Formula  Space group  System  Method  Result
Cd2BiSbO6  R-3  -  PBEsol+U+D3(BJ)  lowest zone-centre optic mode frequency (negative when imaginary) 70.78 cm^-1; mean high-frequency relative permittivity 5.741; polarization-averaged long-wavelength refractive index 2.396; birefringence (ne − no) -0.152
K2Ba2BiSb  P-4m2  -  r²SCAN  lowest zone-centre optic mode frequency (negative when imaginary) 29.41 cm^-1; mean high-frequency relative permittivity 5.788; polarization-averaged long-wavelength refractive index 2.406
TiS₂ (titanium(IV) sulfide)  P6₃mc, #186  +0.8% isotropic strain within the (0001) plane  LDA  lowest zone-centre optic mode frequency (negative when imaginary) 28.35 cm^-1
CuAl2-type CuIn₂  I4/mcm, #140  -  GGA-PBEsol  lowest zone-centre optic mode frequency (negative when imaginary) 73.55 cm^-1
Pt1 Zn1 Zr1  Cmcm, #63  -  SevenNet-l3i5 (machine-learned potential)  lowest zone-centre optic mode frequency (negative when imaginary) 54.70 cm^-1
Co4 Ni1 Ta1  F4̄3m, #216  -  PET-OMat-S (machine-learned potential)  lowest zone-centre optic mode frequency (negative when imaginary) 74.50 cm^-1
Cs3 H1 O4 S1  P4̄3m, #215  -  r²SCAN  lowest zone-centre optic mode frequency (negative when imaginary) -30.49 cm^-1
WPtRh  I4mm  -  MACE-MPA-0 (machine-learned potential)  lowest zone-centre optic mode frequency (negative when imaginary) 101.3 cm^-1
InAg  P63/mmc  -  r²SCAN  lowest zone-centre optic mode frequency (negative when imaginary) 86.98 cm^-1
La1 Pd1 Si1  I4₁md, #109  [110] axis strained uniaxially by +1.5%  PET-OMat-S (machine-learned potential)  lowest zone-centre optic mode frequency (negative when imaginary) 57.43 cm^-1
C2 Hf1 W2  Immm, #71  -  HSE  lowest zone-centre optic mode frequency (negative when imaginary) 119.8 cm^-1
CoMoN2  P63mc  -  PET-OMat-S (machine-learned potential)  lowest zone-centre optic mode frequency (negative when imaginary) 62.28 cm^-1
LaAgN  P4/nmm  -  GGA-PBEsol  lowest zone-centre optic mode frequency (negative when imaginary) 78.30 cm^-1
HfPtGa  P-6m2  -  HSE  lowest zone-centre optic mode frequency (negative when imaginary) 89.54 cm^-1
Au2AgSn2  P-3m1  -  GGA-PBEsol  lowest zone-centre optic mode frequency (negative when imaginary) 37.22 cm^-1
SOF₂ (thionyl fluoride)  P1, #1  -  LDA  lowest zone-centre optic mode frequency (negative when imaginary) 112.2 cm^-1